Calculated properties

| Formula | Space group | Method | N(E_F) [per eV per atom] |
|---|---|---|---|
| nickel antimonide sulfide (NiSbS) | P2₁/c, no. 14 | r2SCAN | 0.41 |